formula; space group; method; formation energy [eV atom⁻¹]
CuMnCr4S8; F-43m; r2SCAN; -0.99
Co2(SeO3)F2; Pnma; r2SCAN+U; -1.62
cubic K2Sn2O3; -; r2SCAN; -1.59
Y2CBr2; R-3m; r2SCAN+rVV10; -1.56